Computed values

DD-RSH-CAM gives a substitutional Cl impurity at the O site in tetragonal BaO3Ti (site 1b, first coordination shell 2 × Ti, average site–Ti distance 2.05 Å) (remark: the perfect host is probably unstable at 0 K; this method missed its lab check on levels) a photoluminescence linewidth at 300 K for recombination of a valence-band hole with the defect in charge state 0 of 0.66 eV.
r2SCAN predicts that an O atom (bonded to 2 In and 2 Zn; 3.09 Å from the defect) at interstitial H (charge -1; as H on metal; nearest metals Zn at 1.6 Å, In at 2.0 Å, In at 2.4 Å, Zn at 2.8 Å and Ga at 3.7 Å) in amorphous In-Ga-Zn oxide (In:Ga:Zn = 2:1:1) (remark: not checked against measurements; a learned potential made the glass; usually not the lowest form at this charge; includes a lasting rearrangement of the glass; without the cell's charged background, about 0.2 eV higher per unit of positive charge; with the core hole its sign may differ) has an initial-state ΔBE(O 1s) vs. the O mean in the defect-free film of 0.14 eV and an initial-state ΔBE(O 1s) vs. the same atom without the defect of 0.35 eV.